DFT results

When a Ta substitutional on Zn (Ta_{Zn}) in chalcopyrite ZnSnSb2 (1/8 substitution) is calculated with hybrid DFT (HSE06), the computed HOMO-LUMO gap is 0.000 eV and the largest on-site spin moment is 0.660 μ_B. We ran optPBE-vdW on a Te substitutional on I (Te_{I}) (site 2 of 3) in GeI2 (space group No. 166) (Te doping level: 4.17%) (remark: doubtful: the moment doesn't fit the electron count, so bands are partly filled on this k-mesh) and found that its total spin moment per cell is 0.778 μ_B and its largest on-site spin moment is 0.152 μ_B. We ran DFT (r2SCAN) on Ca2BiS(11-20) surface (space group No. 166) (thickness t = 8.0 Å) and found that its work function φ is 3.35 eV. When an Au substitutional on Cu (Au_{Cu}) in Ag3CuF8 (space group No. 166) (1/4 substitution) is calculated with r2SCAN+rVV10, the total spin moment per cell is 0.000 μ_B and the largest on-site spin moment is 1.089 μ_B. When Cu8SnGe (space group No. 89) is calculated with LDA (VWN), the N(E) within ~0.4 eV of EF is 0.311 states/eV per atom. We ran DFT-PBEsol on a neutral Pb antisite on the In site (Pb_{In}) in a sheet of In2PbF4 (28-atom supercell, elemental reference states) and found that its ΔEf is 1.44 eV. We ran DSH on a Hg substitutional on Ag (Hg_{Ag}) in KAgF6 (space group No. 166) (1/4 substitution) and found that its computed HOMO-LUMO gap is 0.000 eV, its total spin moment per cell is 1 μ_B and its largest on-site spin moment is 0.198 μ_B. When a S substitutional on F (S_{F}) in SrPdF6 (space group No. 148) (1/24 substitution) is calculated with DFT (r2SCAN), the total spin moment per cell is 1 μ_B and the largest on-site spin moment is 0.559 μ_B. When La3Pd4 (space group No. 148) is calculated with DFT (r2SCAN), the N(E) within ~0.4 eV of EF is 0.579 states/eV per atom. When Ti2W10AlCu3 (space group No. 42) is calculated with PBEsol+DMFT, the largest screened d-shell local moment in the paramagnetic phase is 0.172 μ_B, the largest instantaneous d-shell magnetic moment is 1.600 μ_B and the ratio of the quasiparticle effective mass to the band mass is 1.037. When Sc2Rh4ZnSn (space group No. 166) is calculated with DFT-PBEsol, the N(E) within ~0.2 eV of EF is 0.189 states/eV per atom, the GH is 81.83 GPa, the aggregate Young's modulus Y (VRH) is 212.6 GPa, the elastic stiffness coefficient c11 is 294.9 GPa, the elastic stiffness coefficient c12 is 122.0 GPa and the elastic stiffness coefficient c13 is 113.1 GPa. When NaO (space group No. 194) is calculated with HISS, the computed Eg^dir is 5.019 eV. When TiNbPdZn (space group P4mm) is calculated with DFT (r2SCAN), the average volume per atom is 15.8 A^3/atom. We ran DFT (r2SCAN) on I substituting for Te (site 5 of 5) in Be3Zn3SeTe5 (space group P3m1) (1 in 15) and found that its computed largest spacing between adjacent energy levels near the Fermi level is 1.606 eV and its computed HOMO-LUMO gap is 0.000 eV. When a (010) film of Sr2FeTaO6 (~11 Å thick) is calculated with PBEsol+DMFT (remark: not the ground state), the largest screened d-shell local moment in the paramagnetic phase is 4.695 μ_B and the largest instantaneous d-shell magnetic moment is 4.724 μ_B. When La3Cu(100) surface (space group No. 44) (thickness t = 7.2 Å) is calculated with BEEF-vdW, the work function φ is 3.08 eV. When LiHg2TlS4 (space group I-42m) is calculated with DFT (LDA), the computed largest spacing between adjacent energy levels near the Fermi level is 0.339 eV and the computed HOMO-LUMO gap is 0.339 eV. When a Ba substitutional on K (Ba_{K}) (6-fold site) in K4PtP2 (space group No. 166) (1/16 substitution) is calculated with PET-OMat-S (machine-learned potential), the substitution energy E_sub is -1.11 eV. We ran HSEsol on a sheet of GeSbSe (space group No. 12) (layer number N = 1) and found that its E_vac − E_CBM is 4.14 eV. We ran DFT (r2SCAN) on Sn5Si3Ge8 (space group No. 6) and found that its formation energy is 0.12 eV per atom. We ran DFT (r2SCAN) on a neutral Se antisite on the S site (Se_{S}) (site 2 of 5) in a sheet of Hf2SnS5Se (supercell size: 27 atoms) (remark: doubtful) and found that its IP is 6.59 eV. When a (001) film of Ca4LaSe5 (~15 Å slab cut parallel to the {100} planes of the cubic parent structure) is calculated with PBEsol+D3(BJ), the N(E) within ~0.2 eV of EF is 0.161 states/eV per atom. We ran DFT (r2SCAN) on a neutral O vacancy (V_{O}) (site 2 of 2) in CaAgAsO4 (space group No. 63) (28-atom supercell, elemental reference states) and found that its ΔEf is 3.14 eV. We ran r2SCAN+SOC on a Zr substitutional on Sr (Zr_{Sr}) in SrCa7 (space group No. 225) (1/4 substitution) and found that its N(E) within ~0.4 eV of EF is 1.180 states/eV per atom. We ran DFT-PBEsol on a S substitutional on O (S_{O}) (5-fold site) in LaFeO3 (space group No. 74) (S doping level: 4.17%) and found that its N(E) within ~0.4 eV of EF is 0.522 states/eV per atom, its spin polarization around the Fermi energy is -64.98 %, its total spin moment per cell is 23.76 μ_B and its largest on-site spin moment is 3.064 μ_B. We ran DFT (r2SCAN) on an Au substitutional on Si (Au_{Si}) in zinc-blende SiGe (space group No. 216) (Au doping level: 25%) and found that its a is 5.605 Å, its avg. dopant–NN distance (4 neighbors) is 2.482 Å and its per-atom volume change ΔV/V0 is 3.357 %. When a neutral Si vacancy (next to 4 Si) in Ge5Si5C2 (space group P3m1) (36-atom cell, from the pure elements) is calculated with MACE-MPA-0 (machine-learned potential), the ΔEf is 1.32 eV. When IrRhPt4Al8 (space group No. 10) is calculated with DFT-PBEsol, the formation energy is -1.00 eV per atom. When Ca substituting for Y (site 2 of 2) in YPtAs (space group P63/mmc) (25% Ca) is calculated with DFT (r2SCAN), the N(E) within ~0.4 eV of EF is 0.264 states/eV per atom. When an Ag substitutional on Cd (Ag_{Cd}) in CdSnPSb (space group No. 9) (Ag doping level: 25%) is calculated with DFT (r2SCAN), the a is 8.792 Å, the b is 8.816 Å, the c-axis lattice parameter is 7.367 Å, the avg. dopant–NN distance (4 neighbors) is 2.615 Å and the per-atom volume change ΔV/V0 is -1.596 %. When La4PSb2As (space group Cmmm) is calculated with DFT (r2SCAN), the Sb–neighbour distance averaged over the 6 closest atoms is 3.180 Å. We ran hybrid DFT (HSE06) on a P substitutional on C (P_{C}) (site 1 of 8) in NbSi3C4 (space group No. 6) (1/16 substitution) and found that its N(E) within ~0.4 eV of EF is 0.130 states/eV per atom.